Ti3Se in P42/n by r²SCAN => per-atom electron population of the occupied Ti(3d) states 3.1, centre of gravity of the occupied Ti 3d states with respect to the Fermi energy -1.44 eV, per-atom electron population of the occupied Se(4p) states 4.4, centre of gravity of the occupied Se 4p states with respect to the Fermi energy -6.10 eV
C4H12O3P2 in C2/c by r²SCAN+rVV10 => per-atom electron population of the occupied C(2p) states 3.6, occupied C 2p band centre relative to the VBM -3.70 eV, per-atom electron population of the occupied H(1s) states 0.7, occupied H 1s band centre relative to the VBM -4.83 eV, per-atom electron population of the occupied P(3p) states 1.6, occupied P 3p band centre relative to the VBM -5.07 eV
Na2InGa3I6 in C2/m by r²SCAN+rVV10 => per-atom electron population of the occupied I(5p) states 5.3, occupied I 5p band centre relative to the VBM -2.76 eV
Sc4Mg3In2 in P-3m1 by r²SCAN => per-atom electron population of the occupied Sc(3d) states 1.9, centre of gravity of the occupied Sc 3d states with respect to the Fermi energy -1.23 eV, per-atom electron population of the occupied In(5s) states 1.4, centre of gravity of the occupied In 5s states with respect to the Fermi energy -5.94 eV, per-atom electron population of the occupied In(5p) states 3.2, centre of gravity of the occupied In 5p states with respect to the Fermi energy -2.16 eV
Li2AgMnCl6 in P1 by r²SCAN+U => per-atom electron population of the occupied Ag(4d) states 9.6, centre of gravity of the occupied Ag 4d states with respect to the Fermi energy -2.99 eV, per-atom electron population of the occupied Mn(3d) states 5.1, centre of gravity of the occupied Mn 3d states with respect to the Fermi energy -3.52 eV, per-atom electron population of the occupied Cl(3p) states 5.6, centre of gravity of the occupied Cl 3p states with respect to the Fermi energy -2.62 eV
YPdAuZn in R3m by r²SCAN => per-atom electron population of the occupied Y(4d) states 2.2, centre of gravity of the occupied Y 4d states with respect to the Fermi energy -2.74 eV, per-atom electron population of the occupied Pd(4d) states 9.5, centre of gravity of the occupied Pd 4d states with respect to the Fermi energy -3.20 eV, per-atom electron population of the occupied Au(5d) states 9.6, centre of gravity of the occupied Au 5d states with respect to the Fermi energy -5.19 eV
Sm2O2S in P-3m1 by r²SCAN => per-atom electron population of the occupied Sm(5d) states 1.4, occupied Sm 5d band centre relative to the VBM -2.67 eV, per-atom electron population of the occupied O(2p) states 4.9, occupied O 2p band centre relative to the VBM -2.37 eV, per-atom electron population of the occupied S(3p) states 4.8, occupied S 3p band centre relative to the VBM -1.33 eV
La3N2Cl3 in Cmcm by r²SCAN+rVV10 => per-atom electron population of the occupied La(5d) states 1.5, occupied La 5d band centre relative to the VBM -2.53 eV, per-atom electron population of the occupied La(4f) states 0.3, occupied La 4f band centre relative to the VBM -1.29 eV, per-atom electron population of the occupied N(2p) states 3.8, occupied N 2p band centre relative to the VBM -1.00 eV
Sr2AgZnN in P21/m by r²SCAN => per-atom electron population of the occupied Ag(4d) states 9.9, centre of gravity of the occupied Ag 4d states with respect to the Fermi energy -5.05 eV, per-atom electron population of the occupied Zn(3d) states 10, centre of gravity of the occupied Zn 3d states with respect to the Fermi energy -7.42 eV, per-atom electron population of the occupied N(2p) states 4.8, centre of gravity of the occupied N 2p states with respect to the Fermi energy -2.37 eV
C18H16N2O2 in Pnc2 by r²SCAN+rVV10 => per-atom electron population of the occupied C(2p) states 2.8, occupied C 2p band centre relative to the VBM -4.49 eV, per-atom electron population of the occupied H(1s) states 0.7, occupied H 1s band centre relative to the VBM -4.99 eV, per-atom electron population of the occupied O(2p) states 4.6, occupied O 2p band centre relative to the VBM -2.95 eV
K2Ge3As3 in Pnnm by r²SCAN+rVV10 => per-atom electron population of the occupied K(3p) states 6.0, occupied K 3p band centre relative to the VBM -14.42 eV, per-atom electron population of the occupied Ge(4s) states 1.4, occupied Ge 4s band centre relative to the VBM -8.41 eV, per-atom electron population of the occupied Ge(4p) states 2.6, per-atom electron population of the occupied As(4s) states 1.6
Sr2PtScO6 in C2/m by r²SCAN => per-atom electron population of the occupied Pt(5d) states 7.3, centre of gravity of the occupied Pt 5d states with respect to the Fermi energy -4.66 eV, per-atom electron population of the occupied Sc(3d) states 1.3, centre of gravity of the occupied Sc 3d states with respect to the Fermi energy -3.29 eV, per-atom electron population of the occupied O(2p) states 5.0, centre of gravity of the occupied O 2p states with respect to the Fermi energy -2.76 eV
YMgPt2Ga4 in Amm2 by r²SCAN => per-atom electron population of the occupied Y(4d) states 2.1, centre of gravity of the occupied Y 4d states with respect to the Fermi energy -3.01 eV, per-atom electron population of the occupied Pt(5d) states 9.0, centre of gravity of the occupied Pt 5d states with respect to the Fermi energy -3.92 eV, per-atom electron population of the occupied Ga(4s) states 1.1, centre of gravity of the occupied Ga 4s states with respect to the Fermi energy -6.83 eV
KMnCrCl5 in C2/c by r²SCAN+U+rVV10 => per-atom electron population of the occupied Cl(3p) states 5.6, occupied Cl 3p band centre relative to the VBM -3.43 eV
Tl3Ca2PaS6 in C2/m by r²SCAN+rVV10 => per-atom electron population of the occupied S(3p) states 4.8, occupied S 3p band centre relative to the VBM -1.89 eV
Tl2CaMnBr6 in R-3 by r²SCAN+U+rVV10 => per-atom electron population of the occupied Tl(6s) states 2.0, occupied Tl 6s band centre relative to the VBM -3.34 eV, per-atom electron population of the occupied Tl(6p) states 0.8, per-atom electron population of the occupied Mn(3d) states 5.2, occupied Mn 3d band centre relative to the VBM -3.03 eV, per-atom electron population of the occupied Br(4p) states 5.6
C14H17IO3 in P-1 by r²SCAN+rVV10 => per-atom electron population of the occupied I(5p) states 4.9, occupied I 5p band centre relative to the VBM -1.39 eV
W2Mn5AlB2 in P4/mbm by r²SCAN => per-atom electron population of the occupied B(2p) states 2.7, centre of gravity of the occupied B 2p states with respect to the Fermi energy -4.46 eV
Tl6OsF12 in P-1 by r²SCAN => per-atom electron population of the occupied Tl(6s) states 1.6, occupied Tl 6s band centre relative to the VBM -3.76 eV, per-atom electron population of the occupied Tl(6p) states 0.5, occupied Tl 6p band centre relative to the VBM -4.27 eV, per-atom electron population of the occupied Os(5d) states 5.4, occupied Os 5d band centre relative to the VBM -3.94 eV
Pt3Sn2Ge2 in C2/m by r²SCAN => per-atom electron population of the occupied Ge(4s) states 1.5, centre of gravity of the occupied Ge 4s states with respect to the Fermi energy -8.84 eV, per-atom electron population of the occupied Ge(4p) states 2.5, centre of gravity of the occupied Ge 4p states with respect to the Fermi energy -4.10 eV
Na3Ag3HgCl8 in R-3m by r²SCAN => per-atom electron population of the occupied Ag(4d) states 9.9, occupied Ag 4d band centre relative to the VBM -1.42 eV, per-atom electron population of the occupied Hg(5d) states 10, occupied Hg 5d band centre relative to the VBM -5.75 eV, per-atom electron population of the occupied Cl(3p) states 5.7, occupied Cl 3p band centre relative to the VBM -2.43 eV
Ti5GaSi2 in I4/mcm by r²SCAN => per-atom electron population of the occupied Si(3p) states 3.1, centre of gravity of the occupied Si 3p states with respect to the Fermi energy -3.16 eV
Pu(SO4)2 in R3 by r²SCAN+U => per-atom electron population of the occupied Pu(6d) states 1.3, occupied Pu 6d band centre relative to the VBM -4.52 eV, per-atom electron population of the occupied Pu(5f) states 4.7, occupied Pu 5f band centre relative to the VBM -1.47 eV, per-atom electron population of the occupied S(3p) states 1.2, occupied S 3p band centre relative to the VBM -6.00 eV
C4H6N6O in Cc by r²SCAN+rVV10 => per-atom electron population of the occupied C(2p) states 2.4, occupied C 2p band centre relative to the VBM -5.43 eV, per-atom electron population of the occupied H(1s) states 0.6, occupied H 1s band centre relative to the VBM -6.86 eV, per-atom electron population of the occupied O(2p) states 5.0, occupied O 2p band centre relative to the VBM -3.38 eV
TlCe2CuS4 in Cmcm by r²SCAN => per-atom electron population of the occupied Cu(3d) states 9.7, occupied Cu 3d band centre relative to the VBM -2.53 eV, per-atom electron population of the occupied S(3p) states 4.7, occupied S 3p band centre relative to the VBM -3.48 eV
AlSb2Se2Cl4 in P-1 by r²SCAN+rVV10 => per-atom electron population of the occupied Al(3p) states 1.5, per-atom electron population of the occupied Sb(5s) states 1.9, occupied Sb 5s band centre relative to the VBM -8.48 eV, per-atom electron population of the occupied Sb(5p) states 2.5, per-atom electron population of the occupied Se(4p) states 4.3, occupied Se 4p band centre relative to the VBM -2.92 eV
Y4PtIn12 in Im-3m by r²SCAN => per-atom electron population of the occupied Y(4d) states 2.2, centre of gravity of the occupied Y 4d states with respect to the Fermi energy -2.30 eV, per-atom electron population of the occupied Pt(5d) states 9.0, centre of gravity of the occupied Pt 5d states with respect to the Fermi energy -3.88 eV, per-atom electron population of the occupied In(5s) states 1.1, centre of gravity of the occupied In 5s states with respect to the Fermi energy -5.87 eV
Na2BaPtH8 in P-3m1 by r²SCAN => per-atom electron population of the occupied Ba(5p) states 6.0, occupied Ba 5p band centre relative to the VBM -12.71 eV, per-atom electron population of the occupied Pt(5d) states 8.8, occupied Pt 5d band centre relative to the VBM -4.81 eV, per-atom electron population of the occupied H(1s) states 1.4, occupied H 1s band centre relative to the VBM -3.38 eV
Y2Cu5Zn5 in Pmmm by r²SCAN => per-atom electron population of the occupied Y(4d) states 2.6, centre of gravity of the occupied Y 4d states with respect to the Fermi energy -2.20 eV, per-atom electron population of the occupied Cu(3d) states 9.8, centre of gravity of the occupied Cu 3d states with respect to the Fermi energy -3.24 eV, per-atom electron population of the occupied Zn(3d) states 10, centre of gravity of the occupied Zn 3d states with respect to the Fermi energy -7.47 eV
RbAg2Zn2Br7 in R32 by r²SCAN+rVV10 => per-atom electron population of the occupied Br(4p) states 5.6, occupied Br 4p band centre relative to the VBM -1.76 eV
RbPdRu2O8 in C2/m by r²SCAN => per-atom electron population of the occupied Rb(4p) states 6.0, occupied Rb 4p band centre relative to the VBM -10.35 eV, per-atom electron population of the occupied Pd(4d) states 8.2, occupied Pd 4d band centre relative to the VBM -3.25 eV, per-atom electron population of the occupied Ru(4d) states 5.4, occupied Ru 4d band centre relative to the VBM -6.06 eV
Y3Ir2PtSn3 in P-62m by r²SCAN => per-atom electron population of the occupied Sn(5s) states 1.3, centre of gravity of the occupied Sn 5s states with respect to the Fermi energy -7.99 eV, per-atom electron population of the occupied Sn(5p) states 2.8, centre of gravity of the occupied Sn 5p states with respect to the Fermi energy -3.17 eV